DFT results

Formula & Symmetry & System & Method & Basal-plane resistivity due to electron-phonon scattering at 300 K [uOhm cm] & c-axis ρ$_{e}$-ph at 300 K [uOhm cm] & Dimensionless electron–phonon coupling λ$_{el}$-ph & Electronic mean free path ℓ at 300 K [nm] \\
\hline
W3Mo5 & P4mm & on the lattice of Ta3Mo5 & DFT (PBEsol) & 6.898 & 8.479 & 0.384 & 11.72 \\
PtPd$_{2}$ & P-3m1, No. 164 & - & DFT (PBEsol) & 8.713 & 8.705 & 0.355 & 6.928 \\